Simulation summary

| compound | space group | method | result |
|---|---|---|---|
| CrV2Te4 | Cm, No. 8 | r2SCAN | (ρλ)_max (worst transport axis) 142 ×10⁻¹⁶ Ω m²; transport spin polarization 72 % |
| Tl2SrPuSe4 | P2/m, No. 10 | r2SCAN+rVV10 | net spin moment 0.0 μB/atom |
| Zr10CuSn7 | P-31m, No. 162 | r2SCAN | imaginary part of the dielectric constant due to interband transitions at 3 eV 14; imaginary part of the dielectric constant due to interband transitions at 5 eV 12 |
| AgAu7Ga2Sb2 | I4/mmm, No. 139 | r2SCAN | Ag 4d PDOS per atom integrated over occupied states 9.9; occupied Ag 4d band centre relative to EF -4.52 eV; Au 5d PDOS per atom integrated over occupied states 9.6; occupied Au 5d band centre relative to EF -4.81 eV; Ga 4s PDOS per atom integrated over occupied states 1.5; occupied Ga 4s band centre relative to EF -6.11 eV |
| K2YHfS4 | P2/m | r2SCAN | spectral extent of optical hyperbolicity 0.86 eV; absorptive part ε2 of the interband dielectric function averaged from 800 to 2500 nm 0.81 |
| BaY3Ir | P21/m | r2SCAN | Ba 5p PDOS per atom integrated over occupied states 5.9; occupied Ba 5p band centre relative to EF -14.15 eV; Y 4d PDOS per atom integrated over occupied states 2.0; occupied Y 4d band centre relative to EF -1.60 eV; Ir 5d PDOS per atom integrated over occupied states 8.1; occupied Ir 5d band centre relative to EF -2.76 eV |
| Fr4CoO3 | P-1, No. 2 | r2SCAN+U+rVV10 | cell volume per atom 27 Å3/atom |
| LiLaGeO4 | Pbcn | r2SCAN | average electron effective mass 0.60 m0 |